Calculated properties

Within DFT-r2SCAN, rhombohedral Al2 Mg1 Se4 [R-3m] (remark: the crystal is unstable) is found to have an energy to give off solid Se of 1.68 eV per Se atom.